Simulation summary

At the HSE06 level, neutral B at an interstitial site (B_{i}) in Y5Co2Cu [Fmmm, orthorhombic] (32-atom supercell) shows a density of electronic states g(E) within roughly 0.4 eV on either side of the Fermi level of 0.701 states/eV per atom.

At the v2-sregTM level, a neutral Au vacancy (VAu) in MgScAu2 [P63/mmc, hexagonal] (32-atom supercell) shows a density of electronic states g(E) within roughly 0.4 eV on either side of the Fermi level of 0.581 states/eV per atom.

According to SOGGA, a neutral In vacancy (VIn) (site 3 of 5) in Ba2AgIn7 [P-4m2, tetragonal] (30-atom supercell) has a density of electronic states g(E) within roughly 0.4 eV on either side of the Fermi level of 0.412 states/eV per atom.

According to r2SCAN, a neutral Au vacancy (VAu) in PtPd3Au2 [P4/mmm, tetragonal] (24-atom supercell) has a density of electronic states g(E) within roughly 0.4 eV on either side of the Fermi level of 1.134 states/eV per atom.

At the r²SCAN+rVV10 level, a neutral Zr vacancy (VZr) (site 2 of 2) in HfZr2TaSe8 [P2/m, monoclinic] (24-atom supercell) (remark: doubtful: the cell, or its vacuum, may be too small for this result) shows a density of electronic states g(E) within roughly 0.4 eV on either side of the Fermi level of 0.338 states/eV per atom.

At the vdW-DF-cx level, a Pb dopant on a Sn site (PbSn) (site 3 of 8) in ordered Sn0.5Ge0.4375Si0.0625 [P1, triclinic] (1 out of 16) shows a density of electronic states g(E) within roughly 0.4 eV on either side of the Fermi level of 0.143 states/eV per atom.

According to r²SCAN-L, ordered PdGa0.25Al0.75 [R3, rhombohedral] has a density of electronic states g(E) within roughly 0.4 eV on either side of the Fermi level of 0.277 states/eV per atom.

At the PBEsol level, TiTa2WN4 [P3m1] shows a density of electronic states g(E) within roughly 0.4 eV on either side of the Fermi level of 0.249 states/eV per atom, a Hill-averaged shear modulus GH of 239.5 GPa, an E_VRH of 584.5 GPa, an elastic stiffness coefficient c11 of 657.4 GPa, an elastic stiffness coefficient c12 of 206.3 GPa and an elastic stiffness coefficient c13 of 153.0 GPa.

According to HSE06, a neutral Se vacancy (VSe) (6-fold site) in Ca6YSe8 [Fm-3m, cubic] (30-atom supercell) has a density of electronic states g(E) within roughly 0.4 eV on either side of the Fermi level of 0.000 states/eV per atom.

At the LDA level, BaCo2Ge2 [I4/mmm] shows a density of electronic states g(E) within roughly 0.4 eV on either side of the Fermi level of 0.498 states/eV per atom.

According to HSE06+D3(BJ), S substituting for Te in V2Te [P4/nmm] (1 in 8) has a density of electronic states g(E) within roughly 0.4 eV on either side of the Fermi level of 0.505 states/eV per atom.

According to HISS, a Br dopant on a S site (BrS) in YPd3S4 [Pm-3n, cubic] (1 out of 16) has a density of electronic states g(E) within roughly 0.4 eV on either side of the Fermi level of 0.247 states/eV per atom.

At the rMS-RPBEl level, an Ag dopant on an Ir site (AgIr) in Mg3Ir3ZnGa2 [P-62m, hexagonal] (1 out of 9) shows a density of electronic states g(E) within roughly 0.4 eV on either side of the Fermi level of 0.302 states/eV per atom.

According to N12, NbPd3Zn2 [P4/mmm] has a density of electronic states g(E) within roughly 0.4 eV on either side of the Fermi level of 0.428 states/eV per atom.

According to WC, Ti3TaGa2N2 [P3m1, trigonal] has a density of electronic states g(E) within roughly 0.4 eV on either side of the Fermi level of 0.448 states/eV per atom.

At the HSE06 level, ordered Zr1.5Ti1.5V2Si3 [Amm2, orthorhombic] shows a density of electronic states g(E) within roughly 0.4 eV on either side of the Fermi level of 0.449 states/eV per atom.

At the HSE06 level, Au4Pd3 [Immm, orthorhombic] shows a density of electronic states g(E) within roughly 0.4 eV on either side of the Fermi level of 0.316 states/eV per atom.

At the PBEsol level, Mg3Zn8Ga [Cm, monoclinic] shows a density of electronic states g(E) within roughly 0.4 eV on either side of the Fermi level of 0.284 states/eV per atom.

At the HSE06 level, a Pd dopant on a Ni site (PdNi) in LaNiN [P42/mmc, tetragonal] (25% Pd-doped) shows a density of electronic states g(E) within roughly 0.4 eV on either side of the Fermi level of 0.165 states/eV per atom.

At the PBEsol level, a neutral N vacancy (VN) (site 3 of 6) in TaW4MoN6 [P3m1, trigonal] (48-atom supercell) shows a density of electronic states g(E) within roughly 0.4 eV on either side of the Fermi level of 0.638 states/eV per atom.

At the PBEsol+SOC level, a La dopant on an Y site (LaY) in YTaN2 [P63/mmc, hexagonal] (1 out of 8) shows a density of electronic states g(E) within roughly 0.4 eV on either side of the Fermi level of 0.068 states/eV per atom.

According to HSE06, a Si dopant on an Al site (SiAl) (8-fold site) in ScCu4ZnAl2 [P4/mmm, tetragonal] (1 out of 8) has a density of electronic states g(E) within roughly 0.4 eV on either side of the Fermi level of 0.271 states/eV per atom.

At the r2SCAN level, Si substituting for C in Yb2CN2O2 [P-3m1] (1 in 4) shows a density of electronic states g(E) within roughly 0.4 eV on either side of the Fermi level of 2.797 states/eV per atom.

According to r2SCAN, MnFePd3Ni3 [P4mm, tetragonal] has a density of electronic states g(E) within roughly 0.4 eV on either side of the Fermi level of 0.584 states/eV per atom, a spin polarization around the Fermi energy of -45.57 % and a maximum site-projected spin moment of 3.860 μB.